[DFT (PBE)] tetragonal Be2SeS (space group #115): maximum zone-centre vibrational frequency of the computational cell = 633.5 cm⁻¹, mixing energy relative to BeSe and BeS in the F-43m structure = 15.63 meV/atom